Simulation summary

orthorhombic CaNi3Zn2 intermetallic in Cmmm by r²SCAN => Wulff-averaged surface energy 1.513 J/m^2, area fraction of the dominant facet family in the Wulff shape 20 %, flatness of the Wulff construction 1.04, elongation of the equilibrium morphology 1.12, Wulff crystal sphericity 0.96, ΔE_f (5 nm particle) -0.083 eV/atom
orthorhombic Na2Au3Bi5 intermetallic in Cmc2_1 by r²SCAN+rVV10 => bulk modulus K 55 GPa
rankinite (tricalcium disilicate), substitutional Na impurity at the Ca site (Na_Ca) by r²SCAN, against HSE06's band edges => deepest defect transition level, from the nearer of the VBM and CBM 1.57 eV, E_A − E_V 1.57 eV, classical capture barrier 1.74 eV, acceptor PL peak energy 3.16 eV
orthorhombic Ca2InAsN4 in Pmn2_1 by a calculation of effective masses (r²SCAN on HSE06's structure, without spin-orbit coupling) => electron DOS mass 0.25 mₑ, hole density-of-states effective mass 6.10 mₑ, average effective mass of holes 3.86 mₑ, minimum energy separation to the next conduction band for states near the CBM 1.63 eV, smallest principal value of the conduction-band effective mass tensor 0.16 mₑ, electron effective mass in the heaviest direction 0.33 mₑ